Q: What does RPBE give for cubic zirconium mononitride in Fm-3m, no. 225 ((111) biaxial tension, equal in-plane strains, zero out-of-plane normal stress) (remark: past the first instability in r2SCAN)?
A: The mean in-plane true stress σ∥ (biaxial ε = 12%) is 36.5 GPa, the mean in-plane true stress σ∥ (biaxial ε = 14%) is 39.6 GPa, the mean in-plane true stress σ∥ (biaxial ε = 16%) is 41.6 GPa, the mean in-plane true stress σ∥ (biaxial ε = 18%) is 42.2 GPa, the mean in-plane true stress σ∥ (biaxial ε = 19%) is 41.7 GPa and the mean in-plane true stress σ∥ (biaxial ε = 20%) is 38.0 GPa.